Simulation summary

Crystal & System & Method & Remark & Result \\
\hline
β-phase Si₃N₄(0001) with mixed surface termination, 6.0 NH₂ plus 6.0 NH per nm² & etch step (*N)2(*NH)SiF + CH2F2(g) → (*N)2SiF2 + *NH(CH2F) (CH2F2 breaking the Si-N back bond (to *NH)), 1.50 nm^2 surface supercell & HSE06-D3(BJ)//r²SCAN+rVV10 & r2SCAN+rVV10 missed its lab check on barriers & activation energy from the adsorbed state 4.24 eV; transition-state energy relative to the separated reactants 3.99 eV; overall energy barrier (largest energy rise from any state to any later state) 4.24 eV \\
bare Cu(111) & reaction HexSH → C6H13S* + H* (by S-H scission; HexSH = hexanethiol), 0.88 nm² cell & RPBE//r²SCAN+rVV10 & r2SCAN+rVV10 missed its lab check on barriers; crowded by its periodic images & activation barrier from the adsorbed state 0.53 eV \\
Si(111) with one H on each top Si atom & etch step (*Si)SiH3 + HCl(g) → *SiH + SiH3Cl(g) (HCl breaking the last Si-Si back bond), 1.15 nm^2 surface supercell & HSE06-D3(BJ)//r²SCAN+rVV10 & r2SCAN+rVV10 missed its lab check on barriers & activation energy from the adsorbed state 1.42 eV; transition-state energy relative to the separated reactants 1.25 eV; activation energy of the reverse reaction, measured from the adsorbed products 1.93 eV; overall energy barrier, desorption included (largest energy rise from any state to any later state) 1.42 eV \\
amorphous HfO₂ surface with an OH density of 6.7 nm⁻² & reaction O-H* + SiMe3Cl → O-SiMe3* + HCl (SiMe3Cl = chlorotrimethylsilane), simulation cell cross-section 1.19 nm² & optB88-vdW//r²SCAN+rVV10 & r2SCAN+rVV10 missed its lab check on barriers; a lower path may exist; one patch of a glass that a learned potential made & activation barrier from the adsorbed state 0.98 eV; transition-state energy relative to the separated reactants 0.04 eV \\
hydrogen-terminated Si(001)-2×1 surface, in-plane strain +1.5% (positive = tensile) & reaction C (second layer) + Si (top layer) → C (top layer) + Si (second layer) (direct exchange between the top two layers; the two bonded atoms swap places directly, with no adatom or vacancy to help), periodic surface cell, 2.44 nm² & RPBE//r²SCAN+rVV10 & not checked against measurements & forward activation energy 2.99 eV; reverse activation barrier Ea(rev) 3.56 eV \\
disordered RuO₂ layer on Ru(0001), with 3.8 OH per nm² (a model of ruthenium's native oxide) & reaction Ru(tmm)(CO)3 → Ru(tmm)(CO)2* + CO (Ru(tmm)(CO)3 = tricarbonyl(trimethylenemethane)ruthenium), simulation cell cross-section 1.57 nm² & r²SCAN+rVV10 & this method missed its lab check on barriers; includes a change of the surface's moments; one patch of a glass that a learned potential made; other bonds change too; the adsorbed molecule has a nearly broken bond & activation barrier from the adsorbed state 1.46 eV \\
amorphous SiO₂ surface with an OH density of 4.1 nm⁻² & reaction O-H* + O-Hf(C5H5)(NMe2)2* → (O)2Hf(C5H5)(NMe2)* + HNMe2 (later ligand exchange; following O-H* + HfCp(NMe2)3 → O-Hf(C5H5)(NMe2)2* + HNMe2; the grafted Hf is bonded to one O of the surface), periodic surface cell, 1.45 nm² & ωB97M-V//r²SCAN+rVV10 & r2SCAN+rVV10 missed its lab check on barriers; one patch of a glass that a learned potential made & forward activation energy 0.46 eV; reverse reaction barrier relative to the adsorbed product state 1.05 eV; overall activation energy, largest rise from any state to a later one, with desorption included 0.66 eV \\
amorphous Si₂N₂O slab bearing NH₂ (1.7 nm⁻²), OH (3.4 nm⁻²) and NH (3.4 nm⁻²) & reaction O-H* + MoOCl4 → O-MoCl4(OH)*, simulation cell cross-section 1.18 nm² & HSE06-D3(BJ)//r²SCAN+rVV10 & r2SCAN+rVV10 missed its lab check on barriers; a higher saddle may lie on the way; its edge-sharing tetrahedra may be unusually reactive; one patch of a glass that a learned potential made; the slab has a lower form & activation barrier from the adsorbed state 0.88 eV; transition-state energy relative to the separated reactants -0.37 eV \\
hydrogenated amorphous silicon, with 10% H (modelled as H12Si108) & reaction Si-H + H2O → Si-OH + H2 of one molecule with one Si-H bond, at one 1.5 Å bond picked as typical, with the attacked Si bonded to 2 H and 2 Si, and the leaving H to 1 Si & r²SCAN on r²SCAN+rVV10 geometries & barely checked against measurements; a learned potential made the glass; probably about 0.2 eV too low, to judge by coupled cluster on molecules & activation energy relative to the molecule's lowest-energy state next to the bond 1.33 eV \\
Mo(110), with half a layer of O in threefold hollows (2×1) & reaction HfCl4 → HfCl3* + Cl* (dissociative adsorption), 1.12 nm² cell & rev-vdW-DF2//r²SCAN+rVV10 & r2SCAN+rVV10 missed its lab check on barriers; a higher saddle may lie on the way; other bonds change too & activation barrier relative to the start of the reaction pathway 0.04 eV; transition-state energy relative to the separated reactants -2.10 eV; reverse activation barrier Ea(rev) 0.24 eV \\
clean In₂O₃(111) slab with the bixbyite structure & ligand transfer O* + BF3 → O-BF2* + F*, which hands F to a top In atom (originally bonded to 5 O), 1.78 nm^2 surface supercell & rev-vdW-DF2//r²SCAN+rVV10 & not checked against measurements; the ligand ends on another atom & activation energy from the adsorbed state 0.39 eV; transition-state energy relative to the separated reactants -1.14 eV; barrier height for the reverse reaction 0.24 eV \\
clean Si(001)-(2×1) & reaction SiH2Cl2(g) → SiHCl2* + H* (dissociative adsorption; SiHCl2 goes to the Ge atom and H to the Si atom) at neighbouring atoms of two dimers in one row (bare Si and bare Ge), periodic surface cell, 2.36 nm² & HSE06-D3(BJ)//r²SCAN+rVV10 & r2SCAN+rVV10 missed its lab check on barriers; the path was followed in a higher electronic state & activation energy from the adsorbed state 0.47 eV; transition-state energy relative to the separated reactants -0.14 eV; reverse activation barrier Ea(rev) 1.92 eV; overall activation energy, largest rise from any state to a later one 0.47 eV \\